Calculated properties

When lanthanum at the barium position in BaSbAs [P2_1/m] (1 of 8 replaced) is calculated with DFT-PBEsol, the density of states within about 0.4 eV of the Fermi level is 0.306 states/eV per atom.
We ran DFT-r2SCAN on Ge substituting for C (site 1 of 2) in ZrTa4C3 [P63/mmc] (5.56% Ge) and found that its density of states within about 0.4 eV of the Fermi level is 0.473 states/eV per atom.
We ran MGGAC on tantalum at the hafnium position (next to 2 Se and 4 Te) in Hf4SSe4Te3 [P1] (1 of 8 replaced) and found that its density of states within about 0.4 eV of the Fermi level is 0.267 states/eV per atom.
When tantalum at the niobium position in a sheet of HfNb2Se6 (1 of 6 replaced) is calculated with HISS (remark: doubtful: the cells may differ in a second way, such as a distortion that only some of them made, so their differences needn't come from the stated change), the density of states within about 0.4 eV of the Fermi level is 0.076 states/eV per atom.
We ran HISS+SOC on Ta3WC4 [C2/m] and found that its density of states within about 0.4 eV of the Fermi level is 0.278 states/eV per atom.
When U2Ni2In [P4/mbm] is calculated with DFT-PBEsol, the density of states within about 0.4 eV of the Fermi level is 2.426 states/eV per atom and the largest spin moment on one atom is 1.013 μB.
We ran DFT-PBEsol on lanthanum at the calcium position in CaPtSiGe2 [I4mm] (10% La doping) and found that its density of states within about 0.4 eV of the Fermi level is 0.328 states/eV per atom.
We ran DFT-PBEsol on neutral antisite silver on the platinum sublattice (site 4 of 4) in Pt9AgCu2 [P4/mmm] (48 atoms per supercell) and found that its density of states within about 0.4 eV of the Fermi level is 0.847 states/eV per atom.
When Nb2FeB2 [P4/mbm] is calculated with PBEsol+SOC, the density of states within about 0.4 eV of the Fermi level is 0.529 states/eV per atom, the largest spin moment on one atom is 1.611 μB and the largest orbital moment on one atom, in size is 0.043 μB.
When WTiIr2O8 [Cmm2] is calculated with DFT-PBEsol, the density of states within about 0.4 eV of the Fermi level is 0.084 states/eV per atom.
We ran DFT-PBEsol on carbon at the nitrogen position (site 1 of 4) in Hf5Zr3N8 [P2/m] (6.25% C doping) and found that its density of states within about 0.4 eV of the Fermi level is 0.284 states/eV per atom.
When Ba3SrRu4O12 [Pm] is calculated with DFT-PBEsol, the density of states within about 0.4 eV of the Fermi level is 0.561 states/eV per atom, the spin polarisation near the Fermi level is -4.13 % and the largest spin moment on one atom is 0.903 μB.
When PtBiSb [P2_13] is calculated with TM, the density of states within about 0.4 eV of the Fermi level is 0.280 states/eV per atom.
When gold at the copper position (site 2 of 2) in YbCu2 [P6_3/mmc] (12.5% Au doping) is calculated with revTPSS (remark: doubtful: the average over energy may be far from the value at the Fermi level itself, and can even change the other way), the density of states within about 0.4 eV of the Fermi level is 0.478 states/eV per atom.
We ran DFT-HSE06 on Sc2Zn3Al [P6_3/mmc] and found that its density of states within about 0.4 eV of the Fermi level is 0.563 states/eV per atom.
We ran DFT-PBEsol on HfNb2B4 [Immm] and found that its density of states within about 0.4 eV of the Fermi level is 0.175 states/eV per atom.